{"compound": "Al2BiSe4", "space_group": "P4/nnc, tetragonal", "system": "(100) surface plane", "method": "r2SCAN+rVV10", "specific surface energy [J/m^2]": 0.36}
{"compound": "Sr6CaY2O9", "space_group": "P-31m", "system": "(10-11) surface", "method": "r2SCAN+rVV10", "specific surface energy [J/m^2]": 0.66}
{"compound": "Ga4Pt", "space_group": "Im-3m, cubic", "system": "(211) surface plane", "method": "r2SCAN meta-GGA", "remark": "perhaps lowered by a distortion", "specific surface energy [J/m^2]": 0.10}
{"compound": "ScTiN2", "space_group": "Fd-3m", "system": "(100) surface", "method": "r2SCAN meta-GGA", "specific surface energy [J/m^2]": 1.43}
{"compound": "Be15Pd2Li", "space_group": "P3m1, trigonal", "system": "(01-11) surface plane", "method": "r2SCAN meta-GGA", "specific surface energy [J/m^2]": 2.13}
{"compound": "FePt2TaO8", "space_group": "Immm", "system": "(301) surface", "method": "r2SCAN+U", "specific surface energy [J/m^2]": 1.46}
{"compound": "CdNaBSe3", "space_group": "Cc, monoclinic", "system": "(001) surface plane", "method": "r2SCAN+rVV10", "specific surface energy [J/m^2]": 0.34}
{"compound": "Ti2Tl2Cs4O7", "space_group": "P21/c, monoclinic", "system": "(011) surface plane", "method": "r2SCAN meta-GGA", "specific surface energy [J/m^2]": 0.22}
{"compound": "NaCl-type thorium nitride", "system": "(311) surface plane", "method": "r2SCAN meta-GGA", "specific surface energy [J/m^2]": 1.54}
{"compound": "BeZn3Se4", "space_group": "P-43m, cubic", "system": "(110) surface plane", "method": "r2SCAN+rVV10", "specific surface energy [J/m^2]": 0.58}
{"compound": "CdGa4Sb4Se", "space_group": "R3m", "system": "(11-20) surface", "method": "r2SCAN+rVV10", "specific surface energy [J/m^2]": 0.64}
{"compound": "MnMgNa2F6", "space_group": "P21/c, monoclinic", "system": "(100) surface plane", "method": "r2SCAN+U", "specific surface energy [J/m^2]": 0.67}
{"compound": "Al6ZnSi2", "space_group": "C2/m, monoclinic", "system": "(11-3) surface plane", "method": "r2SCAN+rVV10", "specific surface energy [J/m^2]": 0.97}
{"compound": "In3Cu2Pt3", "space_group": "Cmcm, orthorhombic", "system": "(100) surface plane", "method": "r2SCAN meta-GGA", "specific surface energy [J/m^2]": 1.16}
{"compound": "Ta6Rb8O19", "space_group": "I4/m, tetragonal", "system": "(101) surface plane", "method": "r2SCAN meta-GGA", "specific surface energy [J/m^2]": 0.29}
{"compound": "carborundum", "space_group": "Pbca, orthorhombic", "system": "(410) surface plane", "method": "r2SCAN meta-GGA", "specific surface energy [J/m^2]": 2.49, "experimental value": "SiC (hexagonal, P63mc): mean surface energy 3 J/m²"}
{"compound": "NiNaIO6", "space_group": "P312, trigonal", "system": "(10-11) surface plane, nonmagnetic calculation", "method": "r2SCAN+U", "remark": "may be polar", "specific surface energy [J/m^2]": 0.83}
{"compound": "YSc2Au6", "space_group": "Immm", "system": "(310) surface", "method": "r2SCAN meta-GGA", "specific surface energy [J/m^2]": 1.10}
{"compound": "Tl2Ni2O7", "space_group": "Fd-3m", "system": "(100) surface, no spin", "method": "r2SCAN+U", "remark": "may be polar", "specific surface energy [J/m^2]": 1.56}
{"compound": "BiAl2Sb", "space_group": "I-42d, tetragonal", "system": "(211) surface plane", "method": "r2SCAN+rVV10", "specific surface energy [J/m^2]": 0.73}
{"compound": "Cu2In3Sn", "space_group": "Fmm2", "system": "(111) surface", "method": "r2SCAN meta-GGA", "specific surface energy [J/m^2]": 0.58}
{"compound": "Re2W3Al4O21", "space_group": "Pc, monoclinic", "system": "(010) surface plane", "method": "r2SCAN meta-GGA", "remark": "perhaps lowered by a distortion", "specific surface energy [J/m^2]": 1.00}
{"compound": "LiNi2Sn", "space_group": "Fm-3m", "system": "(311) surface, no spin", "method": "r2SCAN meta-GGA", "specific surface energy [J/m^2]": 1.43}
{"compound": "BeNi2Li", "space_group": "Fm-3m, cubic", "system": "(111) surface plane, nonmagnetic calculation", "method": "DFT (PBEsol)", "specific surface energy [J/m^2]": 1.97}
{"compound": "Cs2PdI2Cl4", "space_group": "I4/mmm", "system": "(312) surface", "method": "r2SCAN+rVV10", "specific surface energy [J/m^2]": 0.29}
{"compound": "LaAcO2Te", "space_group": "P3m1", "system": "(01-12) surface", "method": "r2SCAN+rVV10", "specific surface energy [J/m^2]": 0.84}
{"compound": "ordered Ta1.25Nb0.75O3", "space_group": "P321, trigonal", "system": "(01-13) surface plane", "method": "r2SCAN meta-GGA", "remark": "may be polar", "specific surface energy [J/m^2]": 1.34}
{"compound": "Sn2Rh3Ge", "space_group": "P-6, hexagonal", "system": "(11-21) surface plane", "method": "r2SCAN meta-GGA", "specific surface energy [J/m^2]": 1.35}
{"compound": "Be2Si5N8", "space_group": "P21/m, monoclinic", "system": "(100) surface plane", "method": "r2SCAN meta-GGA", "specific surface energy [J/m^2]": 1.29}
{"compound": "AlInNa2Ge4", "space_group": "Cc, monoclinic", "system": "(10-1) surface plane", "method": "r2SCAN+rVV10", "remark": "may be polar", "specific surface energy [J/m^2]": 0.77}
{"compound": "In4AsP3", "space_group": "Amm2", "system": "(010) surface", "method": "r2SCAN+rVV10", "specific surface energy [J/m^2]": 0.80}
{"compound": "WScC", "space_group": "F-43m, cubic", "system": "(211) surface plane", "method": "r2SCAN meta-GGA", "specific surface energy [J/m^2]": 2.11}